Calculated properties

LiSn4Se8 in F-43m
functional: r²SCAN
volume: 26.2 Å³ per atom

Nb2CSeS in P321
functional: r2SCAN+rVV10
magnetic moment: 0.00 μB per atom

Mg2ZnP2 in I-42d
functional: r²SCAN
binding energy of a hydrogen-like donor: 30.2 meV
orbital radius of a hydrogen-like donor: 18.0 Å
static permittivity that screens a point charge: 13.2

PbMgTeO6 in P-31c
functional: r²SCAN
bulk modulus: 150 GPa